DFT results

Within SevenNet-l3i5 (machine-learned potential), Cd5S4Se (R3m) (+1.6% biaxial strain in the (10-10) plane, other dimensions held) is found to have an energy relative to the unstrained cell of 4.883 meV/atom and a mean in-plane stress, positive in tension of 1.759 GPa.

Within DFT (PBEsol), In3Au2Sb (R3m, rhombohedral) (under biaxial strain of +1% in the (0001) plane) (remark: doubtful) is found to have an energy relative to the unstrained cell of 1.530 meV/atom.

GaIn3N3As (Pm, monoclinic) (ε_[100] = -3.6%, uniaxial) was studied in PET-MAD-S 1.6 (machine-learned potential), where its energy relative to the unstrained cell equals 11.92 meV/atom and its uniaxial stress, positive in tension equals -6.115 GPa.

SnSi6Ge7 (C2) (+1% biaxial strain in the (100) plane) was studied in GFN1-xTB (tight binding), where its energy relative to the unstrained cell equals 1.728 meV/atom and its mean in-plane stress, positive in tension equals 1.157 GPa.

SiO2 (Ama2, orthorhombic) (under biaxial strain of +1% in the (100) plane) was studied in MACE-MPA-0 (machine-learned potential), where its energy relative to the unstrained cell equals 0.610 meV/atom and its mean in-plane stress, positive in tension equals 0.624 GPa.

Within DFT (PBEsol), CdS (P6_3/mmc, hexagonal) (ε_[11-20] = +2%, uniaxial) is found to have an energy relative to the unstrained cell of 1.333 meV/atom and a uniaxial stress, positive in tension of 1.151 GPa.

Ga3InPAs3 (Pmm2, orthorhombic) (ε = +3% along [010], all other strain components zero) was studied in DFT (PBE), where its energy relative to the unstrained cell equals 7.351 meV/atom and its uniaxial stress, positive in tension equals 3.098 GPa.

MoWO6 (Amm2, orthorhombic) (+1.2% [100]/[010] shear strain) was studied in DFT (PBEsol), where its energy relative to the unstrained cell equals 0.385 meV/atom and its shear stress equals 0.740 GPa.